Relaxed structures from a DFT study of interstitial O near the interface of SiO2 on 4H-SiC(11-20)

They can include metastable forms and reference structures, such as a clean host or a free molecule. Learned potentials proposed many of the starting structures, and made any amorphous part.

A periodic cell (C80H4O58Si106), relaxed in HSE06:
248
Lattice="10.6618 0 0 0 10.0772 0 0.455 0.5969 26.1351" pbc="T T T"
C 8.108 2.12 0.548
Si 2.803 0.155 0.64
C 2.815 2.076 0.618
C 6.427 9.519 0.637
Si 8.123 0.215 0.74
Si 4.574 5.188 0.734
C 4.555 7.078 0.676
Si 6.347 7.622 0.686
Si 1.017 2.637 0.782
Si 6.334 2.731 0.786
C 0.934 4.534 0.788
C 6.338 4.601 0.839
Si 9.925 5.358 0.803
C 10.055 7.227 0.758
C 1.083 9.519 0.767
Si 1.181 7.676 0.903
Si 0.128 0.176 2.235
Si 5.449 0.152 2.17
Si 3.693 2.67 2.199
Si 9.018 2.734 2.151
C 3.682 4.554 2.247
C 7.275 7.11 2.238
Si 9.049 7.776 2.247
C 3.676 9.618 2.205
C 9.019 9.661 2.244
C 5.457 2.04 2.267
C 0.112 2.059 2.27
C 9.026 4.625 2.279
Si 1.911 5.165 2.293
Si 7.251 5.228 2.325
Si 3.721 7.715 2.259
C 1.986 7.034 2.382
C 2.786 2.063 3.744
C 8.125 2.093 3.724
C 6.354 9.621 3.729
Si 2.797 0.172 3.751
Si 8.123 0.201 3.764
Si 1.006 2.685 3.796
Si 6.344 2.687 3.787
C 1.012 4.566 3.817
C 6.344 4.576 3.819
Si 4.575 5.205 3.781
Si 9.908 5.219 3.81
C 4.612 7.104 3.78
C 9.915 7.119 3.79
Si 1.034 7.725 3.827
Si 6.378 7.737 3.772
C 1.026 9.614 3.768
Si 0.125 0.174 5.305
Si 5.456 0.174 5.282
C 0.116 2.064 5.32
C 5.452 2.066 5.314
Si 3.675 2.689 5.288
Si 9.007 2.7 5.289
C 3.679 4.579 5.305
C 9.01 4.586 5.326
Si 1.907 5.21 5.33
Si 7.236 5.215 5.336
C 1.919 7.104 5.346
C 7.25 7.11 5.312
Si 3.695 7.731 5.305
Si 9.018 7.741 5.316
C 3.683 9.618 5.289
C 9.007 9.631 5.299
Si 2.787 0.176 6.826
Si 8.116 0.181 6.832
C 2.78 2.068 6.821
C 8.111 2.074 6.827
Si 6.336 2.695 6.848
Si 4.569 5.214 6.833
C 4.579 7.108 6.835
C 9.907 7.114 6.848
Si 6.351 7.736 6.839
C 1.011 9.623 6.842
C 6.341 9.624 6.825
Si 1.004 2.694 6.852
C 1.009 4.582 6.853
C 6.341 4.584 6.86
Si 9.9 5.218 6.85
Si 1.02 7.736 6.861
C 5.441 2.073 8.383
C 10.769 2.074 8.389
Si 3.664 2.695 8.356
Si 8.996 2.7 8.37
C 3.673 4.583 8.351
C 9.003 4.587 8.371
Si 1.9 5.217 8.377
Si 7.232 5.219 8.387
C 1.909 7.112 8.386
C 7.239 7.113 8.373
Si 3.683 7.736 8.363
Si 9.012 7.74 8.376
C 3.672 9.623 8.361
C 9.001 9.628 8.367
Si 5.446 10.256 8.364
Si 10.775 10.259 8.376
C 2.765 2.066 9.879
C 8.098 2.076 9.904
Si 0.992 2.7 9.929
Si 6.325 2.701 9.924
C 1.001 4.587 9.902
C 6.338 4.589 9.922
Si 4.566 5.217 9.871
Si 9.891 5.221 9.896
C 4.578 7.11 9.884
C 9.907 7.116 9.905
Si 1.016 7.742 9.912
Si 6.351 7.74 9.904
C 0.996 9.633 9.914
C 6.331 9.63 9.902
Si 2.773 10.253 9.894
Si 8.106 10.259 9.899
Si 3.647 2.693 11.403
Si 8.977 2.704 11.439
C 3.666 4.574 11.366
C 8.993 4.591 11.418
Si 1.904 5.226 11.418
C 1.914 7.119 11.435
C 7.262 7.118 11.434
Si 3.688 7.73 11.412
Si 9.032 7.751 11.44
C 3.662 9.618 11.426
C 8.988 9.636 11.432
Si 5.426 10.265 11.435
C 5.424 2.084 11.469
C 10.748 2.092 11.489
Si 7.225 5.223 11.46
Si 10.762 10.272 11.453
C 2.714 2.045 12.884
Si 4.548 5.183 12.885
Si 9.918 5.248 12.908
C 4.63 7.055 12.886
Si 6.365 7.75 12.946
C 8.061 2.064 12.972
Si 0.993 2.735 13.035
Si 6.308 2.713 13.025
C 1.02 4.633 12.954
C 6.337 4.596 13.038
C 9.937 7.13 12.976
Si 1.059 7.77 12.983
C 0.982 9.64 12.985
C 6.287 9.642 12.964
Si 2.75 10.247 12.954
Si 8.065 10.242 12.962
C 3.542 4.514 14.34
Si 3.537 2.625 14.405
Si 8.97 2.75 14.408
C 9.046 4.626 14.414
Si 3.86 7.711 14.401
C 3.697 9.558 14.448
C 8.97 9.569 14.437
Si 7.306 5.313 14.513
Si 1.878 5.366 14.465
C 2.062 7.238 14.502
C 7.23 7.176 14.51
Si 9.001 7.712 14.503
Si 10.68 10.227 14.493
Si 5.43 10.256 14.543
C 10.71 2.049 14.579
C 5.338 2.078 14.553
H 8.478 9.949 15.339
O 4.378 5.011 15.365
H 2.88 2.175 15.649
O 0.932 5.074 15.748
O 3.003 9.545 15.734
O 9.679 6.932 15.822
O 4.764 7.457 15.769
O 0.519 9.459 15.849
O 6.244 9.571 15.8
O 8.441 2.361 15.925
O 5.569 2.625 15.881
Si 9.994 5.324 15.867
Si 1.77 8.434 15.93
O 0.312 2.434 15.976
O 6.831 4.897 16.03
Si 6.309 7.929 15.979
Si 5.414 4.19 16.283
Si 9.656 2.825 16.918
O 9.608 4.442 17.179
O 1.728 7.634 17.323
O 6.963 7.583 17.431
O 4.759 4.453 17.693
O 9.563 2.11 18.33
Si 1.823 7.749 18.926
Si 7.216 8.122 18.952
O 8.666 8.858 19.022
Si 4.763 4.173 19.247
O 3.409 7.957 19.21
O 5.917 9.062 19.228
O 0.713 8.852 19.358
O 4.317 2.663 19.483
O 6.292 4.344 19.669
O 3.649 10.348 19.689
O 1.5 6.416 19.794
Si 9.375 2.104 19.928
Si 4.447 8.986 19.889
O 3.79 5.166 20.02
Si 9.93 9.188 20.004
O 7.265 7.027 20.144
Si 3.404 1.687 20.345
O 1.858 2.11 20.268
O 9.857 0.661 20.404
O 7.863 2.392 20.394
O 10.261 3.219 20.675
Si 2.509 5.686 20.838
Si 7.025 3.656 20.924
Si 1.05 3.018 21.328
O 9.82 8.427 21.414
O 1.723 4.464 21.515
O 7.87 4.869 21.548
O 4.634 8.639 21.451
Si 7.239 6.355 21.623
O 3.784 1.699 21.905
O 5.904 3.218 21.974
O 3.063 6.627 22.033
O 5.711 6.364 22.179
Si 4.457 7.361 22.416
O 8.136 7.081 22.747
Si 5.046 2.139 22.787
O 1.024 2.31 22.794
Si 9.061 8.389 22.829
O 5.946 0.853 23.06
O 8.099 9.636 23.14
O 4.435 7.876 23.941
Si 7.26 0.652 23.974
O 8.094 2.043 23.975
O 10.181 8.286 23.994
O 4.529 2.814 24.141
O 10.057 3.776 24.076
Si 0.873 3.133 24.178
O 2.242 4.01 24.369
O 7.605 4.564 24.477
Si 8.664 3.318 24.788
Si 3.64 3.65 25.17
Si 3.971 8.351 25.4
Si 10.314 8.985 25.433
O 6.515 10.458 25.417
Si 7.776 5.797 25.539
O 7.456 7.416 25.495
O 3.881 9.988 25.505
O 0.77 2.451 25.648
O 4.331 5.077 25.553
O 0.972 9.962 25.562
O 9.152 10.113 25.552
O 9.384 5.651 25.705
O 2.48 7.751 25.721
H 6.027 2.888 25.754
H 1.91 5.528 26.049

A periodic cell (C80H4O58Si106, charge -2), relaxed in HSE06:
248
Lattice="10.6618 0 0 0 10.0772 0 0.455 0.5969 26.1351" pbc="T T T"
Si 2.806 0.155 0.621
C 2.844 2.081 0.6
C 8.124 2.108 0.559
Si 6.365 2.808 0.726
C 6.391 4.661 0.723
Si 4.647 5.198 0.684
C 4.573 7.095 0.654
Si 6.377 7.648 0.717
C 6.42 9.543 0.676
Si 8.122 0.224 0.763
Si 1.049 2.651 0.793
C 0.961 4.541 0.801
Si 9.936 5.356 0.772
C 10.056 7.225 0.767
C 1.081 9.52 0.754
Si 1.169 7.678 0.893
Si 9.03 2.744 2.128
Si 0.133 0.182 2.222
Si 5.464 0.185 2.168
C 5.489 2.073 2.247
Si 3.73 2.691 2.174
C 3.713 4.573 2.226
Si 7.258 5.24 2.226
Si 3.737 7.725 2.232
Si 9.058 7.779 2.24
C 3.688 9.633 2.198
C 0.132 2.067 2.278
C 9.041 4.631 2.265
Si 1.942 5.178 2.281
C 7.288 7.127 2.274
C 9.03 9.666 2.27
C 2.001 7.049 2.38
Si 2.813 0.184 3.734
C 2.81 2.076 3.737
C 8.146 2.104 3.728
C 6.366 9.637 3.741
Si 8.137 0.212 3.766
Si 1.028 2.696 3.788
Si 6.366 2.709 3.76
C 1.033 4.577 3.817
C 6.373 4.594 3.789
Si 4.603 5.214 3.753
Si 9.922 5.226 3.787
C 4.627 7.116 3.774
C 9.934 7.126 3.796
Si 1.051 7.732 3.816
Si 6.395 7.748 3.771
C 1.042 9.623 3.768
Si 0.144 0.183 5.296
Si 5.475 0.188 5.273
C 0.139 2.074 5.326
C 5.475 2.08 5.308
Si 3.698 2.701 5.273
Si 9.027 2.71 5.278
C 3.703 4.591 5.305
C 9.032 4.596 5.325
Si 1.929 5.218 5.322
Si 7.256 5.225 5.304
C 1.938 7.114 5.348
C 7.268 7.121 5.32
Si 3.713 7.739 5.29
Si 9.037 7.747 5.308
C 3.7 9.629 5.288
C 9.026 9.639 5.31
Si 2.807 0.184 6.817
Si 8.136 0.189 6.83
C 2.804 2.078 6.823
C 8.134 2.083 6.832
Si 1.027 2.702 6.848
Si 6.358 2.704 6.834
C 6.366 4.592 6.85
Si 4.592 5.221 6.83
Si 9.922 5.225 6.843
C 4.598 7.116 6.833
Si 6.371 7.744 6.83
C 1.031 9.631 6.844
C 6.36 9.633 6.827
C 1.035 4.59 6.864
C 9.928 7.12 6.852
Si 1.041 7.742 6.854
C 5.465 2.079 8.379
C 10.794 2.08 8.397
Si 3.688 2.701 8.354
Si 9.019 2.705 8.368
C 3.699 4.59 8.375
C 9.03 4.593 8.38
Si 1.925 5.222 8.386
Si 7.255 5.224 8.371
C 1.93 7.118 8.39
C 7.261 7.119 8.368
Si 3.705 7.74 8.353
Si 9.035 7.744 8.371
C 3.692 9.629 8.363
C 9.022 9.633 8.374
Si 5.467 10.262 8.355
Si 10.798 10.264 8.372
C 2.791 2.073 9.886
C 8.123 2.08 9.913
Si 1.017 2.704 9.934
Si 6.348 2.703 9.915
C 1.036 4.591 9.929
C 6.367 4.591 9.913
Si 4.591 5.219 9.904
Si 9.923 5.223 9.904
C 4.599 7.113 9.88
C 9.931 7.118 9.907
Si 1.039 7.744 9.912
Si 6.373 7.742 9.887
C 1.018 9.636 9.917
C 6.351 9.633 9.897
Si 2.795 10.258 9.893
Si 8.127 10.262 9.899
Si 3.67 2.695 11.412
Si 9.004 2.705 11.449
C 3.701 4.577 11.442
C 9.039 4.593 11.438
Si 7.262 5.222 11.437
C 1.935 7.118 11.442
C 7.287 7.118 11.41
Si 3.708 7.728 11.4
Si 9.056 7.748 11.437
C 3.679 9.619 11.432
C 9.009 9.636 11.436
Si 5.444 10.268 11.422
C 5.446 2.082 11.458
C 10.774 2.094 11.499
Si 1.934 5.223 11.458
Si 10.783 10.272 11.453
C 2.733 2.051 12.89
C 4.653 7.051 12.865
Si 6.386 7.754 12.909
C 6.304 9.646 12.949
C 8.087 2.06 12.985
Si 1.015 2.736 13.05
Si 6.332 2.703 13.011
C 1.085 4.634 13.03
C 6.381 4.585 12.987
Si 4.601 5.174 12.983
Si 9.953 5.241 12.952
C 9.959 7.124 12.979
Si 1.076 7.756 12.989
C 0.997 9.633 12.985
Si 2.76 10.249 12.96
Si 8.084 10.239 12.965
Si 3.569 2.618 14.409
Si 8.979 2.739 14.441
C 7.263 7.174 14.44
Si 3.853 7.702 14.355
C 3.703 9.543 14.449
C 8.988 9.565 14.444
C 5.353 2.064 14.529
C 9.035 4.618 14.456
Si 7.287 5.316 14.461
C 2.076 7.22 14.505
Si 9.023 7.706 14.501
Si 5.432 10.246 14.524
Si 10.698 10.225 14.49
C 10.725 2.047 14.587
C 3.729 4.517 14.571
Si 1.995 5.342 14.576
H 8.496 9.938 15.349
H 2.879 2.102 15.607
O 4.76 7.291 15.676
O 5.475 2.7 15.83
O 6.437 5.015 15.815
O 0.959 5.062 15.794
O 9.697 6.918 15.816
O 0.563 9.466 15.832
O 3.056 9.493 15.76
O 6.194 9.5 15.762
Si 10.014 5.31 15.898
Si 6.293 7.856 15.89
Si 1.789 8.414 15.948
O 8.466 2.343 15.963
O 0.337 2.426 15.979
Si 4.998 4.29 15.979
Si 9.695 2.789 16.962
O 9.615 4.415 17.197
O 6.981 7.532 17.284
O 1.665 7.609 17.32
O 4.404 4.612 17.423
O 9.7 2.049 18.357
Si 1.702 7.708 18.945
Si 7.051 7.912 18.872
Si 4.501 4.175 18.979
O 3.697 2.8 19.123
O 8.572 8.395 19.144
O 5.862 8.998 19.114
O 3.263 8.032 19.204
O 6.023 3.945 19.391
O 0.54 8.727 19.384
O 3.836 10.416 19.585
O 1.434 6.312 19.727
O 6.556 6.615 19.671
Si 4.419 8.96 19.842
Si 9.321 1.925 19.94
O 3.788 5.249 19.921
Si 3.319 1.686 20.21
O 7.82 2.399 20.206
Si 9.764 8.897 20.164
O 1.72 1.733 20.371
O 9.528 10.487 20.356
Si 6.927 3.639 20.7
O 10.204 2.944 20.821
Si 2.456 5.591 20.767
O 7.694 4.969 21.183
O 1.758 4.251 21.321
Si 6.905 6.396 21.272
Si 1.039 2.803 21.369
O 4.527 8.57 21.399
O 7.589 7.767 21.632
O 9.899 8.223 21.601
O 3.885 1.87 21.698
O 6.022 3.225 21.945
O 2.922 6.547 21.992
O 5.518 6.23 22.126
Si 4.327 7.291 22.375
Si 5.092 2.184 22.716
O 1.133 2.217 22.874
Si 8.78 8.041 22.877
O 5.905 0.859 23.071
O 7.972 9.417 23.357
O 8.313 6.582 23.547
O 4.336 7.84 23.894
Si 7.211 0.558 24.003
O 8.107 1.915 23.995
O 4.495 2.857 24.045
O 10.059 3.651 24.038
O 10.107 8.272 23.996
Si 0.887 3.089 24.209
O 2.222 4.022 24.383
O 7.617 4.418 24.501
Si 8.663 3.219 24.779
Si 3.653 3.666 25.136
Si 7.998 5.975 25.056
Si 3.963 8.337 25.378
Si 10.285 8.964 25.388
O 4.324 5.092 25.536
O 3.858 9.976 25.483
O 6.464 10.478 25.473
O 9.489 5.588 25.649
O 7.59 7.537 25.617
O 0.983 9.927 25.553
O 9.19 10.14 25.615
O 0.792 2.439 25.689
O 2.485 7.73 25.738
H 6.013 2.869 25.764
H 1.938 5.524 26.059

A periodic cell (C80H4O58Si106, charge +1, net moment 1 μB), relaxed in HSE06:
248
Lattice="10.6618 0 0 0 10.0772 0 0.455 0.5969 26.1351" pbc="T T T"
C 8.107 2.119 0.546
Si 2.802 0.157 0.639
C 2.815 2.077 0.616
C 6.426 9.519 0.635
Si 8.122 0.215 0.737
Si 4.573 5.188 0.732
C 4.554 7.078 0.677
Si 6.346 7.622 0.684
Si 1.017 2.638 0.781
Si 6.333 2.73 0.783
C 0.933 4.534 0.787
C 6.337 4.6 0.838
Si 9.924 5.358 0.8
C 10.055 7.227 0.759
C 1.083 9.519 0.768
Si 1.18 7.676 0.903
Si 9.017 2.734 2.146
Si 0.126 0.176 2.232
Si 5.448 0.152 2.167
Si 3.693 2.671 2.195
C 3.681 4.554 2.247
C 7.273 7.11 2.238
Si 9.047 7.776 2.244
C 3.675 9.618 2.206
C 9.018 9.661 2.244
C 5.456 2.04 2.266
C 0.111 2.059 2.27
C 9.025 4.624 2.278
Si 1.911 5.165 2.29
Si 7.25 5.228 2.321
Si 3.719 7.716 2.258
C 1.985 7.034 2.384
Si 2.796 0.172 3.748
C 2.785 2.063 3.744
C 8.124 2.093 3.723
C 6.353 9.621 3.73
Si 8.121 0.201 3.76
Si 1.005 2.685 3.792
Si 6.343 2.687 3.783
C 1.01 4.566 3.817
C 6.342 4.576 3.819
Si 4.574 5.205 3.777
Si 9.907 5.219 3.806
C 4.611 7.103 3.782
C 9.914 7.119 3.791
Si 1.032 7.725 3.824
Si 6.376 7.737 3.769
C 1.024 9.614 3.769
Si 0.123 0.175 5.3
Si 5.455 0.174 5.278
C 0.115 2.064 5.321
C 5.451 2.065 5.314
Si 3.674 2.69 5.283
Si 9.005 2.7 5.283
C 3.678 4.579 5.306
C 9.008 4.586 5.326
Si 1.906 5.21 5.325
Si 7.235 5.215 5.331
C 1.917 7.104 5.348
C 7.248 7.11 5.314
Si 3.693 7.731 5.302
Si 9.017 7.741 5.312
C 3.681 9.618 5.292
C 9.005 9.631 5.3
Si 2.785 0.176 6.821
Si 8.114 0.181 6.827
C 2.779 2.068 6.823
C 8.11 2.074 6.828
Si 1.003 2.694 6.846
Si 6.335 2.695 6.843
Si 4.567 5.214 6.828
Si 9.898 5.218 6.844
C 4.577 7.108 6.839
C 9.905 7.114 6.85
Si 6.349 7.736 6.835
C 1.009 9.623 6.843
C 6.34 9.624 6.828
C 1.007 4.582 6.854
C 6.339 4.584 6.861
Si 1.018 7.736 6.856
Si 3.663 2.695 8.35
C 5.439 2.073 8.385
C 10.767 2.073 8.389
Si 8.994 2.7 8.363
C 3.67 4.583 8.352
C 9.001 4.587 8.373
Si 1.897 5.216 8.369
Si 7.231 5.219 8.381
C 1.908 7.112 8.389
C 7.237 7.114 8.378
Si 3.681 7.736 8.359
Si 9.01 7.74 8.37
C 3.67 9.622 8.366
C 8.998 9.628 8.37
Si 5.444 10.256 8.36
Si 10.773 10.259 8.368
C 2.763 2.067 9.882
C 8.095 2.076 9.906
Si 0.989 2.701 9.921
Si 6.324 2.701 9.916
C 0.998 4.587 9.902
C 6.335 4.589 9.924
Si 4.565 5.217 9.863
Si 9.887 5.22 9.889
C 4.577 7.11 9.893
C 9.905 7.115 9.907
Si 1.013 7.743 9.904
Si 6.35 7.74 9.9
C 0.995 9.632 9.915
C 6.327 9.629 9.908
Si 2.77 10.254 9.887
Si 8.102 10.26 9.894
Si 3.647 2.692 11.395
Si 8.972 2.705 11.434
C 3.664 4.577 11.368
C 8.99 4.591 11.419
Si 1.899 5.224 11.408
C 1.914 7.118 11.44
C 7.26 7.117 11.44
Si 3.683 7.733 11.407
Si 9.031 7.75 11.433
C 3.661 9.617 11.438
C 8.984 9.636 11.434
Si 5.427 10.267 11.434
Si 10.753 10.274 11.438
C 5.42 2.083 11.472
C 10.743 2.091 11.488
Si 7.224 5.222 11.453
C 2.709 2.044 12.89
C 1.014 4.632 12.949
Si 4.546 5.173 12.879
Si 9.91 5.247 12.904
C 4.634 7.072 12.902
Si 2.719 10.246 12.929
C 8.057 2.066 12.979
Si 0.98 2.735 13.027
Si 6.306 2.712 13.014
C 6.333 4.597 13.044
C 9.937 7.13 12.977
Si 1.048 7.77 12.965
Si 6.381 7.751 12.951
C 0.97 9.638 12.982
C 6.294 9.641 12.971
Si 8.076 10.245 12.962
C 3.541 4.518 14.34
Si 3.526 2.629 14.407
Si 8.965 2.758 14.414
C 9.046 4.634 14.419
Si 3.874 7.606 14.444
C 8.979 9.57 14.446
Si 1.867 5.348 14.452
Si 7.307 5.311 14.519
C 2.07 7.248 14.506
C 7.238 7.177 14.519
Si 9.01 7.713 14.503
C 3.679 9.632 14.508
Si 10.678 10.245 14.482
C 5.322 2.078 14.56
C 10.706 2.06 14.576
Si 5.487 10.249 14.552
O 4.377 5.05 15.351
H 8.495 9.955 15.35
H 2.873 2.171 15.652
O 0.938 5.094 15.747
O 3.069 9.481 15.727
O 9.706 6.947 15.82
O 4.784 7.491 15.792
O 0.574 9.515 15.842
O 6.271 9.573 15.817
O 8.441 2.368 15.93
O 5.541 2.642 15.867
Si 9.995 5.33 15.872
Si 1.731 8.406 15.941
O 0.312 2.448 15.968
O 6.821 4.898 16.032
Si 6.352 7.93 16.001
Si 5.396 4.21 16.291
Si 9.658 2.83 16.928
O 9.612 4.45 17.18
O 1.733 7.635 17.328
O 6.992 7.572 17.44
O 4.722 4.466 17.686
O 9.576 2.11 18.331
Si 1.826 7.748 18.948
Si 7.227 8.118 18.974
O 8.674 8.856 19.026
Si 4.753 4.176 19.249
O 3.412 7.966 19.195
O 5.921 9.052 19.214
O 0.711 8.849 19.352
O 4.273 2.678 19.467
O 6.295 4.316 19.631
O 3.669 10.352 19.673
O 1.508 6.411 19.8
Si 9.38 2.104 19.936
Si 4.454 8.986 19.89
O 3.812 5.195 20.024
Si 9.933 9.187 20.016
O 7.266 7.021 20.154
Si 3.393 1.68 20.344
O 1.841 2.077 20.272
O 9.863 0.66 20.406
O 7.864 2.383 20.383
O 10.264 3.221 20.677
Si 2.52 5.681 20.848
Si 7.018 3.645 20.907
Si 1.051 3.003 21.332
O 9.822 8.421 21.419
O 4.636 8.632 21.445
O 1.747 4.442 21.502
O 7.858 4.858 21.535
Si 7.239 6.346 21.636
O 3.78 1.69 21.9
O 5.886 3.212 21.944
O 3.061 6.628 22.041
O 5.711 6.361 22.186
Si 4.458 7.36 22.423
Si 5.043 2.137 22.782
O 1.022 2.304 22.799
O 8.145 7.067 22.751
Si 9.061 8.383 22.837
O 5.948 0.855 23.055
O 8.093 9.626 23.139
O 4.438 7.882 23.943
Si 7.26 0.65 23.973
O 8.095 2.039 23.971
O 10.184 8.283 23.997
O 4.529 2.822 24.131
O 10.055 3.774 24.074
Si 0.869 3.131 24.181
O 2.239 4.008 24.367
O 7.602 4.562 24.474
Si 8.663 3.315 24.785
Si 3.639 3.651 25.166
Si 3.97 8.353 25.402
Si 10.314 8.985 25.434
O 6.513 10.458 25.416
Si 7.775 5.795 25.537
O 7.455 7.415 25.494
O 3.881 9.99 25.506
O 4.328 5.079 25.552
O 0.972 9.962 25.564
O 9.151 10.111 25.55
O 0.766 2.45 25.651
O 9.383 5.649 25.703
O 2.48 7.751 25.722
H 6.024 2.886 25.753
H 1.91 5.526 26.048

A periodic cell (C80H4O57Si106), relaxed in r2SCAN:
247
Lattice="10.6618 0 0 0 10.0772 0 0.455 0.5969 26.1351" pbc="T T T"
C 8.089 2.107 0.528
Si 2.786 0.159 0.62
C 2.789 2.082 0.603
C 6.403 9.506 0.626
Si 8.1 0.205 0.719
Si 4.562 5.18 0.708
C 4.539 7.071 0.651
C 10.039 7.222 0.745
Si 6.333 7.613 0.666
Si 0.991 2.635 0.768
Si 6.312 2.72 0.759
C 0.917 4.533 0.789
C 6.328 4.591 0.812
Si 9.911 5.354 0.79
C 1.071 9.517 0.764
Si 1.167 7.671 0.883
Si 8.995 2.729 2.139
Si 5.425 0.147 2.16
Si 0.104 0.172 2.227
C 5.437 2.037 2.248
Si 3.671 2.67 2.186
C 3.666 4.553 2.231
C 7.252 7.102 2.226
Si 3.701 7.711 2.244
Si 9.028 7.77 2.236
C 3.653 9.616 2.193
C 8.993 9.656 2.233
C 0.09 2.055 2.259
C 9.006 4.62 2.268
Si 1.893 5.164 2.289
Si 7.229 5.22 2.309
C 1.965 7.033 2.37
Si 2.775 0.168 3.745
C 2.766 2.061 3.739
C 8.104 2.089 3.719
C 6.331 9.617 3.724
Si 8.101 0.196 3.759
Si 0.984 2.682 3.791
Si 6.322 2.682 3.778
C 0.991 4.563 3.816
C 6.322 4.572 3.81
Si 4.552 5.201 3.776
Si 9.885 5.214 3.806
C 4.587 7.101 3.774
C 9.891 7.116 3.786
Si 1.012 7.721 3.821
Si 6.354 7.733 3.764
C 1.002 9.611 3.766
Si 0.102 0.171 5.308
Si 5.433 0.169 5.282
C 0.095 2.062 5.322
C 5.43 2.062 5.31
Si 3.652 2.686 5.291
Si 8.984 2.696 5.291
C 3.656 4.577 5.31
C 8.986 4.583 5.328
Si 1.882 5.206 5.336
Si 7.21 5.21 5.333
C 1.892 7.102 5.348
C 7.223 7.107 5.312
Si 3.669 7.727 5.306
Si 8.993 7.737 5.317
C 3.658 9.616 5.29
C 8.982 9.628 5.301
Si 2.763 0.172 6.834
Si 8.092 0.177 6.839
C 2.758 2.067 6.832
C 8.089 2.071 6.835
Si 4.541 5.21 6.847
C 4.549 7.105 6.843
Si 6.323 7.732 6.844
C 6.316 9.62 6.831
Si 0.98 2.691 6.861
Si 6.312 2.691 6.851
C 0.984 4.579 6.866
C 6.315 4.58 6.862
Si 9.872 5.214 6.86
C 9.878 7.111 6.856
Si 0.993 7.733 6.868
C 0.985 9.621 6.851
C 5.418 2.069 8.389
C 10.747 2.072 8.405
Si 3.639 2.692 8.376
Si 8.971 2.696 8.385
C 3.644 4.581 8.378
C 8.975 4.585 8.388
Si 1.869 5.214 8.397
Si 7.201 5.215 8.394
C 1.878 7.11 8.4
C 7.209 7.11 8.384
Si 3.654 7.732 8.376
Si 8.983 7.736 8.389
C 3.645 9.62 8.375
C 8.974 9.625 8.381
Si 5.421 10.252 8.375
Si 10.751 10.256 8.391
C 2.741 2.067 9.909
C 8.076 2.073 9.926
Si 6.299 2.696 9.933
C 0.973 4.586 9.93
C 6.306 4.585 9.929
Si 4.531 5.212 9.911
Si 9.861 5.218 9.92
C 4.545 7.107 9.905
C 9.875 7.113 9.925
Si 0.985 7.74 9.931
Si 6.321 7.736 9.919
C 0.969 9.632 9.935
C 6.304 9.625 9.918
Si 2.747 10.252 9.914
Si 8.081 10.255 9.919
Si 0.967 2.699 9.954
Si 3.618 2.69 11.444
C 3.627 4.573 11.432
C 8.963 4.588 11.449
Si 3.654 7.729 11.434
C 5.395 2.074 11.475
C 10.729 2.092 11.525
Si 8.954 2.701 11.469
Si 1.861 5.224 11.459
Si 7.192 5.22 11.466
C 1.877 7.118 11.461
C 7.23 7.116 11.452
Si 9.001 7.747 11.464
C 3.631 9.617 11.451
C 8.963 9.633 11.457
Si 5.399 10.257 11.456
Si 10.737 10.272 11.482
C 2.704 2.051 12.949
C 4.6 7.06 12.909
C 8.036 2.06 13.006
Si 6.276 2.705 13.021
C 0.979 4.635 13.008
C 6.297 4.585 13.01
Si 4.518 5.19 12.954
Si 9.861 5.242 12.961
C 9.897 7.125 13.011
Si 6.336 7.741 12.97
Si 1.022 7.769 13.011
C 0.952 9.642 13.023
C 6.264 9.637 12.992
Si 8.039 10.237 12.991
Si 2.724 10.253 12.987
Si 0.973 2.737 13.087
Si 3.827 7.713 14.419
Si 3.527 2.644 14.485
Si 8.927 2.74 14.461
C 3.529 4.534 14.463
C 8.971 4.616 14.481
Si 1.845 5.369 14.524
C 2.028 7.243 14.526
C 7.189 7.151 14.543
Si 8.959 7.699 14.54
C 3.687 9.561 14.467
C 8.935 9.559 14.474
Si 10.646 10.222 14.54
C 10.672 2.044 14.633
C 5.341 2.097 14.58
Si 7.179 5.257 14.569
Si 5.414 10.267 14.575
H 8.442 9.944 15.375
H 2.87 2.199 15.729
O 4.185 4.862 15.708
O 0.883 5.067 15.796
O 4.741 7.405 15.777
O 2.985 9.555 15.769
O 6.199 9.563 15.843
O 5.744 2.7 15.859
Si 9.944 5.321 15.915
O 9.646 6.933 15.865
Si 1.752 8.439 15.948
O 0.492 9.459 15.899
O 8.396 2.349 15.979
Si 6.281 7.92 15.989
O 10.928 2.422 16.062
Si 5.678 4.323 16.117
Si 9.595 2.821 16.989
O 9.525 4.45 17.227
O 1.756 7.609 17.318
O 7.01 7.545 17.399
O 5.64 4.698 17.677
O 9.431 2.146 18.416
O 3.902 2.983 18.906
Si 1.909 7.765 18.909
Si 7.321 8.101 18.907
Si 4.929 4.224 19.04
O 8.762 8.86 18.968
O 3.455 8.158 19.166
O 6.055 9.045 19.223
O 0.78 8.816 19.38
O 4.067 0.491 19.516
O 1.683 6.379 19.715
O 4.119 5.393 19.803
Si 4.572 9.097 19.846
O 6.178 3.721 19.876
Si 3.529 1.881 20.03
Si 9.475 2.103 20.029
Si 9.998 9.183 19.992
O 7.373 6.984 20.073
O 1.935 1.879 20.253
O 10.015 0.651 20.399
O 10.453 3.237 20.63
Si 2.772 5.659 20.678
O 8.057 2.288 20.761
Si 7.124 3.541 21.137
Si 1.249 2.953 21.248
O 2.106 4.319 21.262
O 7.946 4.886 21.401
O 9.807 8.426 21.395
O 4.652 8.726 21.419
O 4.121 2.156 21.505
Si 7.319 6.356 21.568
O 3.19 6.592 21.936
O 5.795 6.435 22.12
O 6.213 3.337 22.432
Si 4.523 7.411 22.359
O 8.209 7.021 22.736
Si 5.099 2.238 22.767
O 1.163 2.353 22.762
Si 9.058 8.381 22.814
O 5.862 0.848 23.024
O 8.024 9.58 23.113
Si 7.187 0.617 23.934
O 4.44 7.891 23.9
O 8.071 1.977 23.98
O 10.024 3.712 23.995
O 10.186 8.304 23.971
O 4.324 2.717 24.082
Si 0.87 3.152 24.141
O 2.186 4.103 24.374
O 7.609 4.546 24.452
Si 8.643 3.275 24.754
Si 3.585 3.658 25.143
Si 3.963 8.35 25.367
Si 10.302 8.982 25.421
O 6.459 10.416 25.386
O 4.34 5.059 25.513
Si 7.778 5.783 25.511
O 7.456 7.408 25.473
O 0.957 9.965 25.54
O 3.855 9.987 25.482
O 9.131 10.095 25.538
O 0.758 2.462 25.613
H 6 2.875 25.724
O 9.392 5.636 25.673
O 2.469 7.745 25.696
H 1.893 5.528 26.051
